Q: What does DD-PBE0 on HSE06 geometries give for the Fe_Ga–Be_Ga pair in alpha-GaN (charge 0, spin 3, about C1 symmetry, nucleus: Ga with 4 N at 1.93 to 1.95 Å, 5.52 Å from the atom with the most spin) (remark: a state with opposed spins is lower; not HSE06's ground state)?
A: The ⁶⁹Ga quadrupolar coupling constant CQ is 14.1 MHz and the atomic spin population (Voronoi partitioning) is -0.005 electrons.